NiCoFeMn [#25] | DFT-r2SCAN (remark: not the ground state) | magnetic moment 2.08 μB/atom [experimental value: NiCoFeMn (fcc, Fm-3m): saturation moment per atom = 0.19 μB (as-cast, not at 0 K)]